DFT results

| Compound | Symmetry | System | Functional | Result |
|---|---|---|---|---|
| Sr2SnPbO6 | P4/mmm | - | GGA-PBE | crystallographic density Dx 6.705 g/cc; average nearest-neighbor distance ⟨dNN⟩ 2.241 Å; lattice parameter a 4.195 Å; cell length c 8.404 Å; Pb-site bond length averaged over the 6 nearest neighbours 2.122 Å |
| IrAl2 | P4/mmm | +1% biaxial strain in the (001) plane | GGA-PBE | average volume per atom 17.6 Å^3/atom |